Calculated properties

At the r2SCAN shifted to the HSE06 gap level, GeSiO4 [I-4] shows an onset of direct absorption at 1 per μm of 7.49 eV, a calculated onset above band gap of 0.68 eV, an onset of direct absorption at 10 per μm of 7.87 eV, a direct absorption at 589 nm of 0.00 per μm and an efficiency of an ideal solar cell 0.5 μm thick by direct absorption of 0.0 %.